Q: What does HSE06 give for CaAl2P2 [R-3m]?
A: The computed Eg (direct) is 2.38 eV, the ρ is 2.43 g/cm^3 and the E_compound − E_competing phases is 22 meV/atom.

Task: estimate the r2SCAN result for BePdSc [P63/mmc] (ISPIN = 1).
Answer: E_form -0.53 eV atom⁻¹